Simulation summary

Crystal & Symmetry & Method & Result \\
\hline
rhombohedral Ce₄Pa₃UN₈ & R3̄m, no. 166 & r2SCAN & μ_Pa 0.06 μ_B; μ_U -0.96 μ_B \\
tetragonal TiCoPdZn & P4mm, no. 99 & r2SCAN & μ_Ti -0.19 μ_B; μ_Co 1.37 μ_B; μ_Pd 0.03 μ_B \\
trigonal CaScPuO₆ & P3̄1c, no. 163 & r2SCAN & μ_Pu 1.15 μ_B; μ_O -0.06 μ_B \\
orthorhombic Np(PO₄)F₂ & Pmmn, no. 59 & r2SCAN+rVV10 & μ_Np 1.73 μ_B; μ_F -0.04 μ_B \\
trigonal AgPdIrO₆ & P3̄1c, no. 163 & r2SCAN & μ_Ag -0.05 μ_B; μ_Pd 0.04 μ_B; μ_Ir 0.73 μ_B; μ_O 0.13 μ_B \\
tetragonal Rb₂Cu₂CrS₄ & P4₂/mcm, no. 132 & r2SCAN & μ_Cr 1.90 μ_B \\
orthorhombic Ba₄PdIn₃ & Pmm2, no. 25 & r2SCAN & μ_Pd 0.05 μ_B \\
monoclinic KFe₂PdBr₈ & Cm, no. 8 & r2SCAN+U+rVV10 & μ_Pd -0.97 μ_B \\
CaBePu2N4 & Cmcm & r2SCAN & μ_Pu 3.60 μ_B \\
hexagonal Mg₂Ni₃Rh & P6₃/mmc, no. 194 & r2SCAN & μ_Ni 0.47 μ_B; μ_Rh 0.31 μ_B \\
rhombohedral BaMg₂Zn & R3m, no. 160 & r2SCAN & μ_Ba 0.07 μ_B; μ_Zn -0.04 μ_B \\
tetragonal Ta₂CoRu₅B₂ & P4/mbm, no. 127 & r2SCAN & μ_Co 2.36 μ_B \\
triclinic C₁₆H₇CuN₉ & P1̄, no. 2 & r2SCAN+rVV10 & μ_Cu 0.68 μ_B \\
orthorhombic RhPd₁₄Sn & Amm2, no. 38 & r2SCAN & μ_Rh 0.94 μ_B \\
orthorhombic Zr₅NbMn₆ & Immm, no. 71 & r2SCAN & μ_Nb -1.04 μ_B \\
tetragonal AgCuF₃ & P4/mbm, no. 127 & r2SCAN & μ_Cu 0.77 μ_B \\
tetragonal BaCaBi & P4/nmm, no. 129 & r2SCAN+rVV10 & μ_Ba 0.16 μ_B; μ_Ca 0.20 μ_B \\
tetragonal HfNi₁₄Ga & P4/mmm, no. 123 & r2SCAN & μ_Hf -0.09 μ_B \\
monoclinic La₃Fe₂Ga₃ & C2/m, no. 12 & r2SCAN & μ_Fe 2.29 μ_B \\
cubic K₂NaZnF₆ & Fm3̄m, no. 225 & r2SCAN & μ_Zn 0.28 μ_B; μ_F 0.12 μ_B \\
monoclinic Ag₂CrH₂F₈ & C2/m, no. 12 & r2SCAN+U & μ_Ag -0.25 μ_B; μ_Cr 2.22 μ_B \\
tetragonal Cs₂TaI₂Br₄ & I4/mmm, no. 139 & r2SCAN+rVV10 & μ_Ta 0.61 μ_B \\
Ti4Cu2N & Fd-3m & r2SCAN & μ_Cu 0.07 μ_B; μ_N -0.05 μ_B \\
monoclinic Ni₂Pd₄Pt₃ & C2/m, no. 12 & r2SCAN & μ_Ni 1.18 μ_B \\
Li4RhHfO6 & C2 & r2SCAN & μ_Rh 0.53 μ_B \\
monoclinic RbMgUTe₃ & P2₁/m, no. 11 & r2SCAN+rVV10 & μ_U 2.80 μ_B \\
Li2CrTiSe4 & P2/m & r2SCAN & μ_Cr 3.05 μ_B; μ_Ti 0.81 μ_B \\
tetragonal HfTa₂Ru₃ & P4/mmm, no. 123 & r2SCAN & μ_Hf -0.03 μ_B \\
trigonal Cs₃NaMn₂Cl₉ & P3̄m1, no. 164 & r2SCAN+U+rVV10 & μ_Mn 4.19 μ_B \\
ZnMnTi(PO4)3 & Cc & r2SCAN+U & μ_Mn 3.29 μ_B \\
monoclinic LiTiI₄ & P2/m, no. 10 & r2SCAN+U+rVV10 & μ_Ti 0.97 μ_B \\
trigonal MnIrAsO₆ & P3̄1c, no. 163 & r2SCAN+U & μ_Mn 4.13 μ_B; μ_Ir -0.68 μ_B; μ_O -0.10 μ_B \\